We ran r²SCAN on a hexagonal ZrO(21-30) slab (space group No. 189) and found that its surface energy σ is 2.05 J/m2. We ran r2SCAN+rVV10 on a Ni7PtSi8(20-1) slab (space group No. 2) (ISPIN = 1) and found that its surface energy σ is 2.13 J/m2. When a NdGa3(20-21) slab (space group No. 194) is calculated with r²SCAN, the surface energy σ is 1.04 J/m2. We ran r²SCAN on a Hf2CuGe4(061) slab (space group No. 63) and found that its surface energy σ is 1.35 J/m2. We ran r2SCAN+rVV10 on a ZrPt6Sn(001) slab (space group No. 123) and found that its surface energy σ is 2.02 J/m2. We ran r²SCAN on a Hf2CoCuSn2(100) slab (space group No. 122) (ISPIN = 1) and found that its surface energy σ is 2.00 J/m2. When a Sr5Si3(112) slab (space group No. 140) is calculated with r²SCAN, the surface energy σ is 0.63 J/m2. When a TiZn2Al(100) slab (space group No. 123) is calculated with r²SCAN, the surface energy σ is 2.00 J/m2. We ran r²SCAN on a CaNd5Mg3(11-22) slab (space group No. 193) and found that its surface energy σ is 0.84 J/m2. We ran r²SCAN on the (211) surface of MnGa4 (space group Im-3m) and found that its surface energy σ is 1.15 J/m2. When the (0001) surface of Ba3CaSn2O6 (space group P-3m1) is calculated with r²SCAN (remark: may be polar), the surface energy σ is 1.03 J/m2. When a Nb8Rh(10-11) slab (space group No. 148) is calculated with r²SCAN, the surface energy σ is 2.53 J/m2.